First-principles data

Compound; Symmetry; System; Functional; Result
TaNbC₂; P4/mmm, tetragonal; -; PBEsol; "density 11.28 g/cm³; mean distance to the nearest neighbour 2.219 Å; lattice constant a 3.143 Å; lattice constant c 4.438 Å; mean distance from the Nb site to its 6 nearest neighbours 2.221 Å"
Ga₂AlP₃; P6₃mc, hexagonal; -; HSE06@PBE; computed band gap 2.15 eV
Ti₈CN₃; C222, orthorhombic; biaxial ε_∥ = +3.6%, (001) plane; MS2; density of states within about 0.4 eV of the Fermi level 0.518 states/eV per atom
TaPV₂O₁₀; P4, tetragonal; -; SevenNet-l3i5 (machine-learned potential); "shear modulus (Hill average) 20.49 GPa; Young's modulus (Hill average) 49.23 GPa; Poisson's ratio (Hill average) 0.201; longitudinal speed of sound in a polycrystal 3.566 km/s; transverse speed of sound in a polycrystal 2.181 km/s; elastic Debye temperature 304.6 K"
In₃GaTe₂S₂; P3m1, trigonal; biaxial ε_∥ = +1.5%, (0001) plane; PBE+D3(BJ); volume 30.0 Å³/atom
K₂FeAlF₇; Imma, orthorhombic; -; r2SCAN; largest spin moment on one atom 3.710 μB
ZnTlInO4; R3m; -; PBE0; computed smallest direct gap 1.836 eV
ScInSnSiO₇; P1, triclinic; -; MACE-MPA-0 (machine-learned potential); volume 13.5 Å³/atom